First-principles data

Task: estimate the Meep, on r²SCAN with the gap of HSE06 result for SrCdZnSb2 [P3m1].
Answer: wire-grid extinction ratio at 365 nm 49.9 dB and wire-grid transmittance at 365 nm 59 %

Q: What does HSE06 give for Sn3TeS5 [P31m]?
A: The computed least direct gap is 1.84 eV.

Q: What does r²SCAN give for NaHf5Al4C8 [R-3m]?
A: The volume is 12 Å³ per atom.

Q: What does r²SCAN+rVV10 give for CaHf3S6 (001) [C2/m]?
A: The surface energy is 0.6 J/m².